Simulation summary

NiB4O7 (P6522) | r2SCAN+U shifted to the HSE06 gap | threshold energy for direct absorption of 1 per micrometer 5.48 eV | theoretical E_onset − Eg 0.38 eV | threshold energy for direct absorption of 10 per micrometer 6.10 eV | direct optical absorption coefficient α at λ = 589 nm 0.00 per μm | η_max of an ideal 0.5 μm thick solar cell (direct transitions only) 0.0 %
F6GaMnRb (#149) | r2SCAN+U shifted to the HSE06 gap | threshold energy for direct absorption of 1 per micrometer 7.21 eV | theoretical E_onset − Eg 2.13 eV | threshold energy for direct absorption of 10 per micrometer 8.87 eV | direct optical absorption coefficient α at λ = 589 nm 0.00 per μm | η_max of an ideal 0.5 μm thick solar cell (direct transitions only) 0.0 %